First-principles data

r²SCAN predicts that AgBS2 [I-42d] has a density ρ of 4.703 g/cc, a ⟨dNN⟩ of 2.101 Å, a length of lattice vector a of 5.498 Å, a lattice parameter c of 8.542 Å and a mean bond length at the Ag site for 4-fold coordination of 2.553 Å.